crystal; space group; system; method; remark; result
Sc4AlGaN6; P4/nmm, tetragonal; (100) biaxial strain, ε = +0.75%; PBEsol; -; "c-axis length 26.33 Å; D_calc 4.676 g/cm^3; mean nearest-neighbour distance 2.138 Å; shortest bond length from Sc to its first coordination sphere 2.119 Å; longest Sc–neighbour distance in the first coordination sphere 2.329 Å; strain along the (100) plane normal -0.340 %"
NbSiC2; P3m1, trigonal; -; PBE; doubtful; c-axis length 11.01 Å
PbTiO3; P63/mmc; -; PBEsol; doubtful; c-axis length 13.72 Å
ordered Cd0.5Zn0.5S; P3m1, trigonal; (10-10) biaxial strain, ε = +1%; PBEsol; -; "c-axis length 19.79 Å; D_calc 4.536 g/cm^3; mean nearest-neighbour distance 2.391 Å; shortest bond length from Cd to its first coordination sphere 2.492 Å; longest Cd–neighbour distance in the first coordination sphere 2.526 Å; strain along the (10-10) plane normal -0.994 %"